formula, space group, system, functional, result
GeSiCSn, Pmm2, -, DFT-PBE, maximum distance from Ge to its first-shell neighbors 2.727 Å
ZrGe2SiO8, C2, -1.5% biaxial strain in the (001) plane, DFT-PBEsol, maximum distance from Ge to its first-shell neighbors 1.754 Å; out-of-plane strain normal to (001) -0.199 %
PdIr3GeSi, Pmma, at 12 GPa, DFT-PBE, maximum distance from Ge to its first-shell neighbors 2.760 Å; relative change in volume ΔV/V0 -4.703 %
Pt2GeSi, Pmc2_1, +2% biaxial strain in the (001) plane, DFT-PBEsol, maximum distance from Ge to its first-shell neighbors 2.970 Å; out-of-plane strain normal to (001) -2.086 %
Ge2Sb2Te5, Cm, +3% biaxial strain in the (001) plane, DFT-PBEsol, maximum distance from Ge to its first-shell neighbors 3.222 Å; out-of-plane strain normal to (001) -1.247 %
C2GeSi, C2/m, at 6 GPa, DFT-PBE, maximum distance from Ge to its first-shell neighbors 2.068 Å; relative change in volume ΔV/V0 -3.963 %
Ti3MoSi3Ge, Pmm2, -1.2% biaxial strain in the (001) plane, DFT-PBEsol, maximum distance from Ge to its first-shell neighbors 2.905 Å; out-of-plane strain normal to (001) 1.323 %
W2GeSi3, Cm, -3.6% biaxial strain in the (001) plane, DFT-PBE, maximum distance from Ge to its first-shell neighbors 2.687 Å; out-of-plane strain normal to (001) 2.046 %
SnGeTi2O8, Pmmm, +1.6% uniaxial strain along [001], DFT-PBEsol, maximum distance from Ge to its first-shell neighbors 1.982 Å; average lateral strain -0.151 %
YGe3, Cmcm, -, DFT-r2SCAN, maximum distance from Ge to its first-shell neighbors 3.017 Å
Ni4GeSi3, Pm, -1% biaxial strain in the (001) plane, DFT-PBEsol, maximum distance from Ge to its first-shell neighbors 2.692 Å; out-of-plane strain normal to (001) 1.145 %
Ir2GeSi, Pmn2_1, -3% uniaxial strain along [100], DFT-PBEsol, maximum distance from Ge to its first-shell neighbors 2.782 Å; average lateral strain 1.062 %